Simulation summary

CCSD(T)//ωB97X-D3(BJ) predicts that the gas-phase dissociative electron attachment e⁻ + ZrMeF → ZrMe + F⁻ (remark: not checked against measurements; a ground state's spin is unsure; spin-contaminated) has an Eth (thermochemical, 0 K) of 3.28 eV. LAK on r2SCAN geometries predicts that an O atom (neighbours Ga at 1.82 Å (which has 4 O), Zn at 1.88 Å (4 O), Zn at 2.01 Å (4 O), Ga at 2.22 Å (5 O); 3.53 Å from the defect) at an O vacancy (charge +2; the missing O was bonded to 2 In and 2 Zn; nearest metals Zn at 1.8 Å, Zn at 2.1 Å, In at 2.3 Å, In at 2.7 Å and Ga at 3.3 Å) in amorphous In-Ga-Zn-O (In:Ga:Zn = 2:1:1) (remark: such values missed their lab check; a learned potential made the glass; includes a lasting rearrangement of the glass; the sign means little, as η is near 1) has a C_Q (e²qQ/h) of ¹⁷O of -2.14 MHz and a ηQ of 0.96. DD-RSH-CAM gives Mo on Ta's site in B-Ta2O5 [C2/c] a zero-phonon transition energy for hole capture by the q = 0 defect of 3.25 eV, a structural relaxation energy after a defect of charge 0 captures a hole of 1.15 eV, an average phonon energy ⟨ħω⟩ for hole trapping at a defect of charge 0 of 86 meV, a lower-bound estimate of the Huang–Rhys parameter S for hole trapping in charge state 0 of 13.4, a classical barrier height Eb for nonradiative h⁺ capture at q = 0 of 0.96 eV and a luminescence peak if a centre of charge 0 captures a hole radiatively of 2.10 eV. r2SCAN gives the lanthanum palladium silicide La3Pd4Si4 [#71] (r2SCAN structure, axes a < b < c) a ballistic conductance per unit area across the (001) plane of 0.292 ×10¹⁵ S/m², a ballistic conductance per unit area across the (100) plane of 0.517 ×10¹⁵ S/m², a ballistic conductance per unit area across the (010) plane of 0.466 ×10¹⁵ S/m², a ballistic conductance per unit area across the (110) plane of 0.489 ×10¹⁵ S/m², a ballistic conductance per unit area across the (101) plane of 0.516 ×10¹⁵ S/m² and a ballistic conductance per unit area across the (011) plane of 0.464 ×10¹⁵ S/m². HSE06 on r2SCAN geometries gives crystalline germanium (Fd-3m) with 3.4×10²⁰ cm⁻³ of tellurium impurities occupying 0.781% of the lattice sites (periodic array of neutral dopants, at the undoped r2SCAN lattice, no spin-orbit coupling, conduction band edge taken at L) (remark: not checked against measurements; the band is ill-defined, so it's taken as rigid; dopant states pin the Fermi level, so the carrier count is an estimate) a penetration of the Fermi level into the conduction band of 0.381 eV. LAK + Boltzmann transport with a constant mean free path gives the calcium indium nitride Ca2InN [#63] (r2SCAN structure, axes a < c < b) (remark: not checked against measurements) a transverse orbital magnetoresistance ratio averaged over three axes for field times mean free path of 100 T nm of 1.7 %, a transverse orbital magnetoresistance ratio averaged over three axes for field times mean free path of 1000 T nm of 66 %, a longitudinal Lorentz-force magnetoresistance Δρ/ρ0 (three-axis mean, B × mean free path = 100 T nm) of 0.41 % and a longitudinal Lorentz-force magnetoresistance Δρ/ρ0 (three-axis mean, B × mean free path = 1000 T nm) of 13 %. LDA gives perovskite SrTiO3 with 3 Sr replaced by Ba in a supercell of 4 formula units (lowest arrangement found, (001) film at +1% biaxial strain, space group Pmm2, pseudocubic axes a ≤ b) (remark: the same calculation in r2SCAN+rVV10 missed its lab check; for one orientation of the dopants; the cell is polar, so this may be a frozen ferroelectric's response; r2SCAN+rVV10 missed a lab check of how strain shifts anatase's soft mode; omits the quantum motion that keeps real SrTiO3 non-polar) a soft-mode frequency along the a axis of 159 cm-1, a soft-mode frequency along the b axis of 159 cm-1, a soft-mode frequency (E ∥ c) of 99 cm-1, a soft-mode share of the a-axis lattice permittivity of 0.20, a proportion of the ionic dielectric response along b arising from the soft phonon of 0.20 and a fraction of the c-axis ionic permittivity due to the soft mode of 0.49. HSE06 ΔSCF on r2SCAN+rVV10 geometries predicts that a C atom (bonded to 3 H and Al; one of 3 alike) of intact adsorbed AlMe3 on AlN(0001) with 0.75 ML NH2 and 0.25 ML NH3 together capping every top Al atom (coverage 1.00 per nm²) (remark: its lab check passed, but had no case like this; the slab has an unscreened polarization field; the slab's own field lowers the top's lines by roughly 0.55 eV against the substrate's) has an EB(C 1s) (adsorbate-free surface E_vac = 0, calibrated to one experimental line) of 287.03 eV. r2SCAN + Landauer transport gives H impurity at the hcp Ru (10-12)[1-210] symmetric tilt GB (interstitial, 5.84 solute atoms per nm²) (remark: this method missed its lab check on pure metals' clean boundaries; may not be converged) an impurity-induced excess boundary resistance (resistance × area) of 0.001 fΩ m², an area-specific resistance of 0.545 fΩ m², a mean electron reflection probability of 48.7 % and a Landauer–Büttiker conductance per unit area of 0.8936 ×10¹⁵ S/m². PBEsol (partly with r2SCAN force constants) + T-matrix and Boltzmann transport predicts that In at a substitutional site in Ge (germanium) (charge -1, no free-carrier scattering) (remark: the same calculation in r2SCAN missed its lab check on dopants that give free carriers; the host's gap nearly or wholly closes in this functional) has a defect concentration at which κ_latt(300 K) is 10% below its defect-free value of 1.8e+19 cm^-3 and a defect concentration at which κ_latt(300 K) is 50% below its defect-free value of 5.5e+20 cm^-3. transition-state theory on optB88-vdW//r2SCAN+rVV10 gives the reaction O-H* + MoO2Cl2 → O-MoO2Cl* + HCl on hydroxylated monoclinic ZrO2(-111) facet bearing 4.5 bridging OH groups per square nanometer (1.33 nm² cell, gas at 10 Pa) (remark: not checked against measurements) an Arrhenius desorption energy E_des of the gaseous product, T = 250 °C of 0.59 eV and a log10 of the desorption rate constant of the gaseous product in s⁻¹ at 250 °C of 9.7. rev-vdW-DF2 on r2SCAN+rVV10 geometries gives the reaction Si-O + NH3 → Si-NH2 + H-O of one molecule with one Si-O bond in a-SiOC (9 at.% C, H-free, Si42C10O64 supercell) (at one 1.67 Å bond picked for a low transition state, with the attacked Si bonded to 4 O, and the leaving O to 2 Si at an angle of 158° to the bond) (remark: barely checked against measurements; the glass is a bond-switching model; other bonds change too; probably about 0.2 eV too low, to judge by coupled cluster on molecules; includes the molecule's move from another atom, where it may react more easily) an Ea (from the molecule's lowest state next to the bond) of 0.87 eV.